Calculated properties

| Crystal | Symmetry | Method | Result |
|---|---|---|---|
| Fe2O9Sr3Te | #165 | r²SCAN | formation energy -2.29 eV per atom |
| O4PtU | #14 | r²SCAN | bulk modulus 115 GPa |